Y16MnGa15O48 [P1, No. 1] / r2SCANh / density ρ: 6.19 g/cm3 / energy above the lowest-energy combination of other phases: 65 meV/atom
MgCoTi2O6 [R3] / HSE06 / net spin moment: 0.00 μB per atom
Ba3Si2O7 [P21/c, No. 14] / r2SCAN, of the electrons alone, at long wavelengths / refractive index: 1.700 / linear birefringence: 0.022
RuPdCu [R-3m] / r2SCAN / ΔHf: 0.03 eV per atom